amorphous InGaZn4O7 with an amorphous Al2O3 overlayer, In atom (bonded to 4 O at 2.02 to 2.14 Å and 1 F at 2.10 Å; bonded to the added F; 2.7 Å into the amorphous InGaZn4O7 from the interface) at an O vacancy with added F (charge +1; 1.0 Å into the amorphous InGaZn4O7 from the interface) in a stack | HSE (remark: one small model of the interface; includes a wider rearrangement of the stack) | ground-state In partial charge from intrinsic atomic orbitals 1.20 e
amorphous InGaZnO4 with an amorphous Al2O3 overlayer, In atom (bonded to 1 N at 2.12 Å and 5 O at 2.17 to 2.45 Å; bonded to the added N; 1.0 Å into the amorphous InGaZnO4 from the interface) at an O vacancy with added N (charge -1; 0.1 Å into the amorphous InGaZnO4 from the interface) in a stack | HSE (remark: one small model of the interface; includes a wider rearrangement of the stack) | ground-state In partial charge from intrinsic atomic orbitals 1.17 e
amorphous HfO2 on amorphous In3GaZn2O8, In atom (bonded to 3 O at 2.15 to 2.45 Å; 1.6 Å from the defect's centre; 0.5 Å into the amorphous In3GaZn2O8 from the interface) at an O vacancy (charge 0; 0.7 Å into the amorphous In3GaZn2O8 from the interface) in a stack | HSE (remark: one small model of the interface) | ground-state In partial charge from intrinsic atomic orbitals 0.57 e
amorphous In2O3 with an amorphous HfO2 overlayer, In atom (bonded to 5 O at 2.06 to 2.19 Å; 3.3 Å from the defect's centre; 1.3 Å into the amorphous In2O3 from the interface) at an O vacancy with 2 La in place of 2 Hf beside it (charge 0; 1.6 Å into the amorphous HfO2 from the interface) in a stack | HSE (remark: one small model of the interface; includes a wider rearrangement of the stack) | ground-state In partial charge from intrinsic atomic orbitals 1.20 e
amorphous InGaZnO4 with an amorphous SiO2 overlayer, In atom (bonded to 4 O at 2.12 to 2.18 Å and 1 N at 2.14 Å; bonded to the added N; 0.9 Å into the amorphous InGaZnO4 from the interface) at an O vacancy with added NH (charge 0; 1.6 Å into the amorphous InGaZnO4 from the interface) in a stack | HSE (remark: one small model of the interface) | ground-state In partial charge from intrinsic atomic orbitals 1.21 e